Simulation summary

| Formula | Case | Functional | Remark | Result |
|---|---|---|---|---|
| cyclic CCHCHCHCH adsorbed on the Mo(321) surface | - | rev-vdW-DF2 | - | shortest bond from adsorbate C to surface Mo 2.14 Å; longest C-C bond length within the adsorbate 1.45 Å; C-H bond length within the adsorbate 1.09 Å |
| benzaldehyde adsorbed on bare β-Mo2N(001) | associative (non-dissociative) adsorption at 0.69 nm⁻² | vdW-DF2 | the surface is metastable, as it has a lower form | shortest bond from adsorbate C to surface Mo 2.29 Å |